Calculated properties

Calculations on BeHgGeSe4 (I-4, no. 82) with PET-OMAD-S (machine-learned potential) yield a volume of 23.4 Å³/atom.